First-principles data

RPBE-D3(0) on r²SCAN+rVV10 geometries gives a single carbon atom on an unsupported h-BN monolayer missing one boron atom (remark: r2SCAN+rVV10 missed the one such barrier measured; partly strain, at r2SCAN+rVV10's lattice constant) an energy relative to an adatom on the pristine sheet (at the transition state for passing through) of -11.99 eV.